amorphous SiO₂ with 4.1 OH/nm², (ethylcyclopentadienyl)(pyrrolyl)ruthenium adsorbed on a full inhibitor layer of acetic acid (bound by AcOH + OH* → C2H3O2* + H2O; 3.4 per nm²), less one molecule per cell,, simulation cell cross-section 1.45 nm²; transition-state theory on rev-vdW-DF2//r2SCAN+rVV10 (remark: not checked against measurements; one patch of a glass that a learned potential made; the slab has a lower form; with estimated vibrations); Arrhenius activation energy of molecular desorption (250 °C): 0.91 eV; log10 of the rate constant of molecular desorption in s⁻¹ (150 °C): 7.1; log10 of the rate constant of molecular desorption in s⁻¹ (250 °C): 9.2; log10 of the rate constant of molecular desorption in s⁻¹ (350 °C): 10.6